InTaP2O12S [#9] | DFT (r2SCAN) | valence-band hole effective mass at an angle of 3° to c 10 m_0
lithium zinc orthogermanate (Li2ZnGeO4) [#31] | DFT (r2SCAN) | effective mass of holes in the c direction 4.0 m_0 | mh* (∥ a) 4.0 m_0 | mh* along b 6.3 m_0
NbHBr6 [P-1] | r2SCAN+rVV10 | mh* (21° from b*) 1.5 m_0 | effective mass of holes at an angle of 11° to [11−1] 2.2 m_0 | hole band mass in a direction inclined at 23° to [100] 12 m_0
AuAgO2 [#14] | DFT (r2SCAN) | mh* along b 0.77 m_0 | effective mass of holes at an angle of 14° to [101] 0.98 m_0 | effective mass of holes at an angle of 12° to [10−1] 3.8 m_0